Task: estimate the DFT-PBEsol result for the band of the twist of CH2 bonded to C and N (mixed with the rock of CH3 bonded to C; the lower in wavenumber of 2 such; one mode per cell) at the reacting site after the step O-H* + Hf(NEtMe)4 → O-Hf(NEtMe)3* + HNEtMe on (2×1)-reconstructed Si(100) surface with each dimer capped by one OH and one H and all OH on the same side of the row (cell area 1.2 nm²) (remark: not checked against measurements; the product may have lower forms).
Answer: infrared intensity per cell for polarization perpendicular to the surface 0.0 km/mol

Task: estimate the DFT-PBEsol result for the band of the rock of CH3 bonded to Si (the highest in wavenumber of 3 such; 2 modes per cell) at the reacting site after the step O-H* + SiMe3Cl → O-SiMe2Cl* + CH4 on a-SiO₂ with 4.1 surface OH sites per nm² (cell area 1.5 nm²) (remark: not checked against measurements; one small patch, and a learned potential made the glass; the product may have lower forms; rough, from few k-points).
Answer: per-cell infrared absorption intensity summed over x and y in the surface plane 200 km/mol